Task: estimate the DFT-PBEsol result for α-In2Se3-type monolayer Al2Se2Te (Se-Al-Te-Al-Se, bottom to top) (octahedral-metal form with centred middle anion (AbCaB), at the polar phase's lattice) (remark: not checked against measurements; the gap closes away from the polar form, so it's sensitive to the k-mesh).
Answer: energy relative to the polar form -71.47 meV per 5-atom cell

Task: estimate the r²SCAN on r²SCAN+rVV10 geometries result for one He atom in borosilicate glass with four B to 15 Si (modelled as Si30B8O72) (at one cell's lowest site, centred 2.92 Å from the nearest atom of the undisturbed glass, closest contact He to O 2.93 Å) (remark: not checked against measurements; the glass is a bond-switching model).
Answer: solution energy (from the free gas, negative if bound) 0.00 eV

Q: What does DFT (r2SCAN) give for Br_i migration in NiSi (nickel silicide) (Pnma) (Br on the Si site with that atom kicked out in the ground state, at the highest saddle point for 3D diffusion, where Br has 3 Ni and 3 Si neighbors and host Si is off-lattice)?
A: The shortest Br-Ni distance is 2.21 Å, the shortest Br-Si distance is 2.28 Å and the distance of Br from the nearest ideal Si site (a vacated one) is 1.55 Å.

Task: estimate the r²SCAN+rVV10 result for the reaction Ga(CH3)3(g) → Ga(CH3)2* + CH3* (dissociative adsorption) at the two atoms of one dimer (bare As and bare As) on AlAs (001) (clean, c(4x4) beta reconstruction) (mid-block dimer, 1.28 nm² periodic cell).
Answer: zero-point correction to the activation barrier (from the adsorbed state) 0.00 eV, zero-point correction to the transition-state energy (relative to the separated reactants) 0.05 eV, zero-point correction to the adsorption energy before reaction 0.04 eV and zero-point correction to the reaction energy (from the separated reactants to the product) 0.10 eV